DFT results

GGA-PBEsol run on D03 TaW3 finished: density of states within about 0.2 eV of the Fermi level = 0.388 states/eV per atom, mean Fermi velocity = 7.772 10⁵ m/s
GGA-PBEsol run on RuSc, (110) film, thickness ≈ 9 Å finished: density of states within about 0.2 eV of the Fermi level = 0.949 states/eV per atom
GGA-PBE run on TiSiGe in F222 finished: density of states within about 0.2 eV of the Fermi level = 0.364 states/eV per atom
GGA-PBEsol run on V2ZnAl in P4/mmm, (110) surface, 5.5 Å film finished: density of states within about 0.2 eV of the Fermi level = 1.098 states/eV per atom
GGA-PBEsol run on PtNiSi2 in Pmn21, (100) surface, 3.5 Å film finished: density of states within about 0.2 eV of the Fermi level = 0.584 states/eV per atom
GGA-PBE run on L12 PdNi3 in Pm-3m, (111) surface, 6.3 Å film finished: density of states within about 0.2 eV of the Fermi level = 1.948 states/eV per atom, spin polarisation near the Fermi level = -77.24 %, largest spin moment on one atom = 0.772 μB
GGA-PBE run on CsCl-type AlRu, (110) surface, 6.3 Å thick film finished: density of states within about 0.2 eV of the Fermi level = 0.889 states/eV per atom
GGA-PBE run on PtSb2 in P-3m1, trigonal, (11-20) surface, 5.9 Å thick film finished: density of states within about 0.2 eV of the Fermi level = 0.547 states/eV per atom
GGA-PBEsol run on RhNiAl2 in P4/mmm finished: density of states within about 0.2 eV of the Fermi level = 0.419 states/eV per atom, mean Fermi velocity = 4.629 10⁵ m/s
GGA-PBEsol run on H4Li4Rh in I4/m, tetragonal, (001) surface, 8.1 Å thick film finished: density of states within about 0.2 eV of the Fermi level = 0.178 states/eV per atom
rev-vdW-DF2 run on MnP-type PdSi in Pnma finished: density of states within about 0.2 eV of the Fermi level = 0.286 states/eV per atom
r2SCAN meta-GGA run on CrN5Ti2Zr2 in Immm, orthorhombic finished: density of states within about 0.2 eV of the Fermi level = 0.339 states/eV per atom, spin polarisation near the Fermi level = 4.15 %, largest spin moment on one atom = 2.869 μB
r2SCAN meta-GGA run on B2FeNi in Pmn21, orthorhombic, (010) surface, 5.2 Å thick film (remark: doubtful) finished: density of states within about 0.2 eV of the Fermi level = 0.668 states/eV per atom
DFT-LDA run on lautite (AsCuS) in Pnma, orthorhombic, (100) surface, 22.3 Å thick film (remark: doubtful) finished: density of states within about 0.2 eV of the Fermi level = 0.063 states/eV per atom
r2SCAN meta-GGA run on CoNiGeSi in Pmc21 finished: density of states within about 0.2 eV of the Fermi level = 0.318 states/eV per atom
r²SCAN+D3(BJ) run on NbS4W in Pmma, orthorhombic, sheet, 2-layer-thick film finished: density of states within about 0.2 eV of the Fermi level = 0.410 states/eV per atom
DFT-LDA run on B2Fe3Ni in Fmm2, orthorhombic, (110) surface, 3.6 Å thick film finished: density of states within about 0.2 eV of the Fermi level = 0.734 states/eV per atom, spin polarisation near the Fermi level = -35.87 %, largest spin moment on one atom = 2.433 μB
GGA-PBE run on Mo4Ti in I4/m, tetragonal finished: density of states within about 0.2 eV of the Fermi level = 0.624 states/eV per atom
r²SCAN+rVV10 run on Al3Ni in Pm-3m, cubic, (111) surface, 13.3 Å thick film (remark: doubtful) finished: density of states within about 0.2 eV of the Fermi level = 0.354 states/eV per atom
PBEsol+D3 run on HgSe3Sn in P3m1, trigonal, sheet, 3-layer-thick film finished: density of states within about 0.2 eV of the Fermi level = 0.463 states/eV per atom
GGA-PBE run on dhcp Al in P63/mmc, hexagonal, (0001) surface, 7.1 Å thick film finished: density of states within about 0.2 eV of the Fermi level = 0.387 states/eV per atom
GGA-PBEsol run on delta′-NTi2, (001) surface, 4.4 Å thick film finished: density of states within about 0.2 eV of the Fermi level = 0.571 states/eV per atom
GGA-PBE run on MoCrAl in I4mm, (110) surface, 4.3 Å film (remark: doubtful) finished: density of states within about 0.2 eV of the Fermi level = 1.080 states/eV per atom
DFT-LDA run on AlCo2Pt in I4/mmm, tetragonal finished: density of states within about 0.2 eV of the Fermi level = 1.086 states/eV per atom, mean Fermi velocity = 2.481 10⁵ m/s, spin polarisation near the Fermi level = -57.45 %, largest spin moment on one atom = 1.304 μB